Within r²SCAN + T-matrix and Boltzmann transport, a Moᵢ center in 4H-SiC (4H polytype, neutral charge state, defect concentration 1 × 10²⁰ cm⁻³) (remark: this method missed its lab check) is found to have an average phonon-defect scattering rate at 2 THz of 1.1 ns⁻¹, an average phonon-defect scattering rate at 3 THz of 7.0 ns⁻¹, an average phonon-defect scattering rate at 4 THz of 30 ns⁻¹, an average phonon-defect scattering rate at 6 THz of 260 ns⁻¹, an average phonon-defect scattering rate at 8 THz of 220 ns⁻¹ and an average phonon-defect scattering rate at 12 THz of 190 ns⁻¹.